Computed values

Crystal & Space group & System & Theory & Remark & Result \\
\hline
O2 adsorbed on θ-CuAl2(101) (Al/Cu-terminated) & - & - & detailed balance with unit sticking on RPBE//rev-vdW-DF2 & the same calculation in rev-vdW-DF2 missed its lab check on binding energies; some starts fell apart, so it may be short-lived & log10 of the desorption rate constant in s⁻¹ (200 °C) -7.8; log10 of the desorption rate constant in s⁻¹ (300 °C) -3.6; log10 of the desorption rate constant in s⁻¹ (400 °C) -0.6 \\
nickel silicide (NiSi2) & Fm-3m & Al solute, rich limits set by the pure elements or spontaneous vacancies, ignoring other compounds & DFT-r2SCAN & not checked against measurements & equilibrium activation energy of diffusion as an interstitial, from its most stable site (Ni-rich) 6.30 eV; equilibrium activation energy of diffusion as an interstitial, from its most stable site (Si-rich) 6.13 eV \\
reaction Al(N(CH3)2)(MeCp)* → Al(N(CH3)2)* + (MeCp)* on Al-terminated D023-ZrAl3(110) & - & - & harmonic transition-state theory on rev-vdW-DF2 & this method missed its lab check on barriers & log10 of the forward rate constant in s⁻¹ (200 °C) 6.4; log10 of the forward rate constant in s⁻¹ (300 °C) 7.5; log10 of the forward rate constant in s⁻¹ (400 °C) 8.3; log10 of the backward rate constant in s⁻¹ (300 °C, per site at unit coverages) 11.0 \\
titanium silicide (TiSi2) & Cmcm & H–vacancy defect pair (H_i–V_Ti) & PBEsol + defect scattering theory & not checked against measurements; another form may be the real one & residual resistivity in the dilute limit (averaged over directions) 71.3 μΩ cm per at.% \\
the reaction CH2NH2* → CH2NH* + H* on Si-terminated Mo5Si3(110) & - & - & optB88-vdW//rev-vdW-DF2 & the same calculation in rev-vdW-DF2 missed its lab check & activation barrier from the adsorbed reactant 1.06 eV \\
interstitial O near the interface of amorphous HfO2 on amorphous In2O3 & - & 2.4 Å into the amorphous HfO2 from interface 1, bonded to 1 Hf + 2 O at charge +2, bonded to 2 Hf + 2 In at charge -2 & DFT-r2SCAN & one site in one model; the defect moves or rebonds away from this site; its depth differs with its charge; the same calculation in HSE06 missed its lab check & effective correlation energy U (charge +1) 0.61 eV \\
interstitial H near the interface of h-BN on monolayer MoS2 & - & 3.6 Å into the h-BN from interface 2, bonded to 1 N at charge +1, bonded to 2 B at charge -1 & HSE06+D3(BJ) & one site in one model; one charge is only metastable; includes a wider rearrangement of the stack; not converged with the cell's size; this method missed its lab check; includes rebonding & mass-weighted displacement ΔQ between the charge states (+1/0) 3.8 amu^½ Å \\
Cu & Fm-3m & (100) cleavage through a layer of substitutional Be on Cu sites, 3.92 Be per nm² or 1 per 4 primitive cells of the plane, neutral cell, cut between atomic planes 1.79 Å apart & DFT-r2SCAN & - & rigid separation energy (at a rigid opening of 2.2 Å) 3.254 J/m²; rigid separation energy (rigidly separated, far apart) 3.619 J/m² \\